Benchmark for GdCo12B6 (R-3m)

Debye temperature: lab: 480 K (calorimetric, fit over 80-250 K) | calculated: DFT-r2SCAN 588 K
Lattice constant a: lab: 9.444 Å (SrNi12B6 type, 200 K) | calculated: PBE+U 9.392 Å
Net moment: lab: 0.111 μB (saturation moment per atom, SrNi12B6 type, 4.2 K) | calculated: PBE+U 0 μB/atom; DFT-r2SCAN 0.134 μB/atom
Lattice constant c: lab: 7.435 Å (SrNi12B6 type, 298 K) | calculated: PBE+U 7.409 Å